Calculated properties

bare TiN(100) slab, bis(ethylcyclopentadienyl)ruthenium adsorbed on a full inhibitor layer of (dimethylamino)dimethyl(octyl)silane (bound by SiMe2(nOct)(NMe2) → SiC12H28N* + ½ H2; 1.1 per nm²), less one molecule per cell,, 1.78 nm² cell | rev-vdW-DF2//r2SCAN+rVV10 (remark: not checked against measurements; its electronic state is in doubt) | E_ads of the molecule (negative = bound) -1.09 eV
a-HfO2 with a surface OH coverage of 6.7 per nm², Hf(NO3)4 adsorbed on a full inhibitor layer of butanethiol (bound by BuSH + OH* → C4H9S* + H2O; 3.3 per nm²), less one molecule per cell,, 1.19 nm² cell | r2SCAN+rVV10 (remark: not checked against measurements; one patch of a glass that a learned potential made) | E_ads of the molecule (negative = bound) -1.74 eV
bare W(110), MoF6 adsorbed on a full inhibitor layer of aniline (bound by aniline → C6H6N* + ½ H2; 2.7 per nm²), 1.48 nm² cell | r2SCAN+rVV10 (remark: not checked against measurements) | E_ads of the molecule (negative = bound) -2.54 eV